Simulation summary

With DFT-r2SCAN, we obtain for the (110) surface plane of monoclinic hafnium(IV) oxide (P2_1/c, #14) (film 7.2 angstroms in thickness) an ionization energy of 6.29 eV.
With DFT-PBEsol, we obtain for MgAg2SiTe2S2 (C2, #5) (remark: doubtful) a harmonic mean of the directional hole effective masses of 0.427 m_e.
With DFT-PBEsol, we obtain for the W(Ti) defect in Ti3Se4 (P6_3/m, #176) (1 of 12 replaced) a ΔE_sub of 2.59 eV.
With DFT-HSE06, we obtain for Mn3Co7Pt2 (Pm, #6) (remark: doubtful: it relaxed to a cell whose proportions differ from the given one's by over 8%) a N(E) within ~0.4 eV of E_F of 0.214 states/eV per atom, a spin polarization near E_F of -2.56 % and a maximum local spin moment of 4.171 μB.
With SCAN+rVV10, we obtain for the (101) surface plane of Sc2HfRu3 (P4/mmm, #123) (film 12.1 angstroms in thickness) a vacuum work function of 3.65 eV.
With r²SCAN+SOC, we obtain for ZrNbSb (Fmmm, #69) a N(E) within ~0.4 eV of E_F of 0.504 states/eV per atom.
Calculations on a neutral As-on-Au antisite in Ti4AuC2As (P-6m2) (32-atom cell) with DFT-r2SCAN yield a N(E) within ~0.4 eV of E_F of 0.601 states/eV per atom.
Calculations on the H(i) (q = 0) defect in ZrNbTe4 (P-3m1, #164) (supercell size: 24 atoms) with r²SCAN+D3(BJ) yield a N(E) within ~0.4 eV of E_F of 0.419 states/eV per atom.